When a shorted capacitor of polar (Pca21) Hf0.5Zr0.5O2 (001) between W(110) electrodes (8 cation planes thick, ordered alloy, bcc W strained to fit the film, abrupt single-domain model, polarization counted from cubic fluorite, with Y in place of all the outermost cations and 1/2 O removed for each outermost cation at its top interface, polarized away from the top interface) is calculated with PBEsol on r2SCAN+rVV10 geometries (remark: not checked against measurements), the out-of-plane electric field Ez inside the film (negative if antiparallel to P) is -3.5 MV/cm.

We ran RPBE on r2SCAN+rVV10 geometries on a wurtzite-structured Al0.67Sc0.33N(0001) thin film with rhenium (0001) top and bottom electrodes shorted together (8 cation planes across the film, ordered cation sublattice with zigzag chains of the minority species, film's in-plane lattice imposed on hcp Re, abrupt interfaces and a single domain assumed) (remark: not checked against measurements) and found that its out-of-plane electric field Ez inside the film (negative if antiparallel to P) is 0.7 MV/cm.

When a wurtzite AlN(0001) thin-film capacitor with its top and bottom Rh(111) electrodes shorted together (ferroelectric: 8 cation layers, single domain, electrodes: FCC Rh strained to the ferroelectric, interfaces: abrupt) is calculated with LDA on r2SCAN+rVV10 geometries (remark: not checked against measurements), the out-of-plane electric field Ez inside the film (negative if antiparallel to P) is -0.4 MV/cm.

We ran TASK on r2SCAN+rVV10 geometries on a shorted capacitor of tetragonal (P4mm) PbTiO3 (001) between RuO2-ended SrRuO3(001) electrodes (17 cation planes thick, ending in PbO, at -1% biaxial strain, cubic perovskite SrRuO3 strained to fit the film, abrupt single-domain model) (remark: not checked against measurements; sensitive to spin; carriers spilled into the film in r2SCAN+rVV10, so barriers and fields reflect a pinned band edge, not the interface) and found that its out-of-plane electric field Ez inside the film (negative if antiparallel to P) is -5.2 MV/cm.

When a hexagonal wurtzite AlN(0001) slab between the C-terminated (111) surfaces of two TiC electrodes shorted together (8 cation layers thick, rock-salt TiC strained to match the film, abrupt interfaces, single domain) is calculated with r2SCAN+rVV10 (remark: not checked against measurements), the out-of-plane electric field Ez inside the film (negative if antiparallel to P) is 15.5 MV/cm.

When a shorted ferroelectric capacitor with P4mm PbTiO3(001) meeting the terminal Ir plane of IrAl(001) at both interfaces (thickness 17 cation planes, terminated by TiO2, IrAl in the CsCl structure strained to match the ferroelectric, abrupt junctions, single-domain state) is calculated with TASK on r2SCAN+rVV10 geometries (remark: not checked against measurements; the electrode is strained by up to 8.3%; carriers spilled into the film in r2SCAN+rVV10, so barriers and fields reflect a pinned band edge, not the interface), the out-of-plane electric field Ez inside the film (negative if antiparallel to P) is -3.4 MV/cm.

We ran RPBE on r2SCAN+rVV10 geometries on a hexagonal wurtzite Al0.67Sc0.33N(0001) slab between the Ti-terminated (111) surfaces of two TiN electrodes shorted together (monodomain ordered-alloy ferroelectric (zigzag minority-cation chains) 10 cation layers thick, B1 TiN constrained to its in-plane lattice, abrupt interfaces) (remark: not checked against measurements; the electrode is strained by up to 5.6%) and found that its out-of-plane electric field Ez inside the film (negative if antiparallel to P) is 4.5 MV/cm.

When a hexagonal wurtzite Zn0.67Mg0.33O(0001) slab between the Nb-terminated (111) surfaces of two NbN electrodes shorted together (single-domain film of 8 cation layers, zigzag-chain ordering of the minority cation, NaCl-type NbN coherently strained to the film) is calculated with PBEsol on r2SCAN+rVV10 geometries (remark: not checked against measurements; an interface reacted; carriers spilled into the film in r2SCAN+rVV10, so barriers and fields reflect a pinned band edge, not the interface), the out-of-plane electric field Ez inside the film (negative if antiparallel to P) is -3.7 MV/cm.

When a shorted capacitor of polar (Pca21) Hf0.5Zr0.5O2 (111) between Rh(111) electrodes (8 cation planes thick, ordered alloy, fcc Rh strained to fit the film, abrupt single-domain model, polarization counted from cubic fluorite) is calculated with r2SCAN+rVV10 (remark: not checked against measurements), the out-of-plane electric field Ez inside the film (negative if antiparallel to P) is 0.6 MV/cm.

When a polar o-phase (Pca21) Hf0.5Zr0.5O2 (111) layer between two grounded Ir (111) contacts (idealized single-domain stack with sharp interfaces, ordered alloy film of 8 cation planes, its in-plane lattice imposed on cubic close-packed Ir, polarization taken as the change from cubic fluorite) is calculated with r2SCAN+rVV10 (remark: not checked against measurements), the out-of-plane electric field Ez inside the film (negative if antiparallel to P) is 0.7 MV/cm.

We ran LDA on r2SCAN+rVV10 geometries on a tetragonal P4mm BaTiO3(001) ferroelectric capacitor with Cr(001) electrodes under short-circuit boundary conditions (17 cation planes with TiO2 outermost, Cr in the bcc structure strained to the film's in-plane cell, sharp-interface monodomain model) (remark: not checked against measurements; sensitive to spin; carriers spilled into the film in r2SCAN+rVV10, so barriers and fields reflect a pinned band edge, not the interface) and found that its out-of-plane electric field Ez inside the film (negative if antiparallel to P) is -1.8 MV/cm.

When a wurtzite-structured ZnO(0001) thin film with ruthenium (0001) top and bottom electrodes shorted together (8 cation planes thick, hcp Ru strained to fit the film, abrupt single-domain model) is calculated with r2SCAN+rVV10 (remark: not checked against measurements; carriers spilled into the film in r2SCAN+rVV10, so barriers and fields reflect a pinned band edge, not the interface), the out-of-plane electric field Ez inside the film (negative if antiparallel to P) is 5.8 MV/cm.

We ran PBEsol on r2SCAN+rVV10 geometries on a shorted capacitor of wurtzite Ga0.67Sc0.33N (0001) between N-ended TaN(111) electrodes (8 cation planes thick, ordered alloy with zigzag chains of the rarer cation, rock-salt TaN strained to fit the film, abrupt single-domain model) (remark: not checked against measurements; the electrode is strained by up to 6.5%; an electrode reconstructed) and found that its out-of-plane electric field Ez inside the film (negative if antiparallel to P) is -1.8 MV/cm.

We ran LDA on r2SCAN+rVV10 geometries on a wurtzite-structured Al0.67Sc0.33N(0001) thin film with ruthenium (0001) top and bottom electrodes shorted together (6 cation planes across the film, ordered cation sublattice with zigzag chains of the minority species, film's in-plane lattice imposed on hcp Ru, abrupt interfaces and a single domain assumed) (remark: not checked against measurements; the film is so thin that its interfaces distort its middle) and found that its out-of-plane electric field Ez inside the film (negative if antiparallel to P) is 3.8 MV/cm.

We ran r2SCAN+rVV10 on a shorted capacitor of monoclinic (P21/c) HfO2 (001) between Ti-ended TiN(111) electrodes (8 cation planes thick, clamped to the polar phase's lattice, twofold axis a along the polar phase's long axis, rock-salt TiN strained to fit the film, abrupt single-domain model) (remark: not checked against measurements) and found that its strength of the electric field in the film perpendicular to its plane is 0.1 MV/cm.

We ran LDA on r2SCAN+rVV10 geometries on a shorted capacitor of tetragonal (P4mm) PbTiO3 (001) between Pt(001) electrodes (25 cation planes thick, ending in TiO2, fcc Pt strained to fit the film, abrupt single-domain model) (remark: not checked against measurements; a band edge may be pinned at the Fermi level) and found that its out-of-plane electric field Ez inside the film (negative if antiparallel to P) is -0.9 MV/cm.

When a shorted FeCAP made of (001)-oriented Pca21 Hf0.5Zr0.5O2 and (111)-oriented, titanium-terminated TiN electrodes (d = 6 cation planes, ordered cation sublattice, B1-phase TiN strained to be commensurate with the film, one domain, abrupt junctions, P referred to the cubic fluorite parent phase) is calculated with LDA on r2SCAN+rVV10 geometries (remark: not checked against measurements; the film is so thin that its interfaces distort its middle; the film became distorted at an interface), the out-of-plane electric field Ez inside the film (negative if antiparallel to P) is -2.4 MV/cm.

We ran LDA on r2SCAN+rVV10 geometries on a shorted Hf0.5Zr0.5O2-based FeCAP (Pca21 phase, (001) orientation) with CoSi2(001) electrodes terminated by silicon (8 cation layers thick, ordered alloy, fluorite-type CoSi2 strained to match the film, abrupt interfaces, single domain, polarization referenced to cubic fluorite) (remark: not checked against measurements; the electrode is strained by up to 5.1%) and found that its out-of-plane electric field Ez inside the film (negative if antiparallel to P) is -0.4 MV/cm.

We ran RPBE on r2SCAN+rVV10 geometries on a shorted capacitor of polar (Pca21) Hf0.5Zr0.5O2 (001) on W(110) and under Mo(110) (8 cation planes thick, ordered alloy, bcc W and bcc Mo strained to fit the film, abrupt single-domain model, polarization counted from cubic fluorite, polarized toward the top interface) (remark: not checked against measurements) and found that its out-of-plane electric field Ez inside the film (negative if antiparallel to P) is -0.6 MV/cm.

We ran PBEsol on r2SCAN+rVV10 geometries on a wurtzite Al0.67Sc0.33N(0001) thin-film capacitor with its top and bottom Al(111) electrodes shorted together (8 cation planes thick, ordered alloy with zigzag chains of the rarer cation, fcc Al strained to fit the film, abrupt single-domain model, with 1/3 N removed and 1/3 O added for each outermost cation at its top interface, polarized away from the top interface) (remark: not checked against measurements) and found that its out-of-plane electric field Ez inside the film (negative if antiparallel to P) is 1.3 MV/cm.

When a shorted capacitor of tetragonal (P4mm) KNbO3 (001) between Rh(001) electrodes (17 cation planes thick, ending in NbO2, fcc Rh strained to fit the film, abrupt single-domain model) is calculated with RPBE on r2SCAN+rVV10 geometries (remark: not checked against measurements; sensitive to the k-mesh; carriers spilled into the film in r2SCAN+rVV10, so barriers and fields reflect a pinned band edge, not the interface), the out-of-plane electric field Ez inside the film (negative if antiparallel to P) is -1.8 MV/cm.

We ran r2SCAN+rVV10 on a hexagonal wurtzite AlN(0001) slab between the Hf-terminated (111) surfaces of two HfN electrodes shorted together (8 cation layers thick, rock-salt HfN strained to match the film, abrupt interfaces, single domain) (remark: not checked against measurements) and found that its out-of-plane electric field Ez inside the film (negative if antiparallel to P) is 9.4 MV/cm.

We ran r2SCAN+rVV10 on a shorted capacitor of tetragonal (P4mm) BaTiO3 (001) between Pt(001) electrodes (17 cation planes thick, ending in BaO, at -3% biaxial strain, fcc Pt strained to fit the film, single domain) (remark: not checked against measurements; an interface reacted) and found that its out-of-plane electric field Ez inside the film (negative if antiparallel to P) is 0.9 MV/cm.

When a shorted FeCAP made of (111)-oriented Pca21 ZrO2 and (0001)-oriented, tungsten-terminated WN electrodes (film: 6 cation layers, single domain, electrodes: NiAs-type WN strained to film, interfaces: abrupt, polarization reference: cubic fluorite) is calculated with LDA on r2SCAN+rVV10 geometries (remark: not checked against measurements), the out-of-plane electric field Ez inside the film (negative if antiparallel to P) is 3.7 MV/cm.

When a shorted capacitor of tetragonal (P4mm) BaTiO3 (001) between Al(001) electrodes (16 cation planes thick, ending in TiO2 below and BaO above, fcc Al strained to fit the film, abrupt single-domain model, polarized toward the top interface, polarity named as it started) is calculated with TASK on r2SCAN+rVV10 geometries (remark: not checked against measurements; the film lost most of its polarization as it relaxed; an electrode reconstructed; carriers spilled into the film in r2SCAN+rVV10, so barriers and fields reflect a pinned band edge, not the interface; rough, as the potential in the film isn't linear), the out-of-plane electric field Ez inside the film (negative if antiparallel to P) is -1.3 MV/cm.

When a shorted ferroelectric capacitor with P4mm BaTiO3(001) meeting the terminal Ir plane of IrAl(001) at both interfaces (16 cation planes thick, ending in TiO2 below and BaO above, CsCl-type IrAl strained to fit the film, abrupt single-domain model, polarized away from the top interface) is calculated with r2SCAN+rVV10 (remark: not checked against measurements; the electrode is strained by up to 6.2%; carriers spilled into the film in r2SCAN+rVV10, so barriers and fields reflect a pinned band edge, not the interface), the out-of-plane electric field Ez inside the film (negative if antiparallel to P) is 0.3 MV/cm.

We ran LDA on r2SCAN+rVV10 geometries on a shorted ZrO2-based FeCAP (Pca21 phase, (001) orientation) with NiSi2(001) electrodes terminated by nickel (8-cation-plane slab, NiSi2 in the fluorite structure epitaxially strained to the slab, atomically abrupt contacts, no domain walls, zero of polarization at cubic fluorite) (remark: not checked against measurements; the electrode is strained by up to 5.8%) and found that its out-of-plane electric field Ez inside the film (negative if antiparallel to P) is 0.9 MV/cm.

When a hexagonal wurtzite Al0.67Sc0.33N(0001) slab between the Al-terminated (001) surfaces of two CoAl electrodes shorted together (monodomain layer 8 cation planes thick, lower-fraction cation ordered into zigzag chains, abrupt junctions, CoAl (CsCl prototype) strained to be commensurate with the layer) is calculated with r2SCAN+rVV10 (remark: not checked against measurements; sensitive to spin), the out-of-plane electric field Ez inside the film (negative if antiparallel to P) is 5.2 MV/cm.

We ran RPBE on r2SCAN+rVV10 geometries on a shorted FeCAP made of (001)-oriented Pca21 HfO2 and (111)-oriented, carbon-terminated TaC electrodes (8 cation planes thick, rock-salt TaC strained to fit the film, single domain, polarization counted from cubic fluorite) (remark: not checked against measurements; an electrode reconstructed; an interface reacted) and found that its out-of-plane electric field Ez inside the film (negative if antiparallel to P) is 2.5 MV/cm.

We ran LDA on r2SCAN+rVV10 geometries on an MFM capacitor at V = 0 (film: Pca21 Hf0.5Zr0.5O2 (001), both electrodes: Mo (110)) (t = 8 cation layers, ordered alloy, bcc Mo strained to film, monodomain, abrupt interfaces, P = 0 for cubic fluorite, +1/2 O per outermost cation at top interface, P down (away from top)) (remark: not checked against measurements) and found that its out-of-plane electric field Ez inside the film (negative if antiparallel to P) is -0.2 MV/cm.

We ran LDA on r2SCAN+rVV10 geometries on a hexagonal wurtzite Al0.75Sc0.25N(0001) slab between the Si-terminated (111) surfaces of two NiSi2 electrodes shorted together (8 cation planes thick, ordered alloy with zigzag chains of the rarer cation, fluorite-type NiSi2 strained to fit the film, abrupt single-domain model) (remark: not checked against measurements) and found that its out-of-plane electric field Ez inside the film (negative if antiparallel to P) is -0.7 MV/cm.

When a shorted capacitor of polar (Pca21) ZrO2 (111) between Ru(0001) electrodes (6 cation planes thick, hcp Ru strained to fit the film, abrupt single-domain model, polarization counted from cubic fluorite) is calculated with RPBE on r2SCAN+rVV10 geometries (remark: not checked against measurements), the out-of-plane electric field Ez inside the film (negative if antiparallel to P) is 1.3 MV/cm.